First-principles data

Task: estimate the hybrid DFT (HSE06) result for the (100) surface plane of BaLaNiO$_{6}$Ru in I-4, #82 (film thickness 11.1 Å).
Answer: largest spin moment on one atom 1.833 μB

Q: What does hybrid DFT (HSE06) give for the (100) surface plane of As$_{2}$Rh$_{2}$Sr in I4/mmm, #139 (film thickness 6.0 Å)?
A: The work function is 4.16 eV.

Q: What does DFT (PBEsol) give for the (100) surface plane of MoSi$_{4}$Ti in C2/m, #12 (film thickness 13.5 Å)?
A: The work function is 4.57 eV.

Q: What does DFT (PBEsol) give for a (010)-oriented slab of CdMg$_{5}$S$_{6}$ (≈11-Å-thick layer, film plane {110} in the underlying cubic frame, outermost S exchanged for Se)?
A: The ionization energy is 4.69 eV.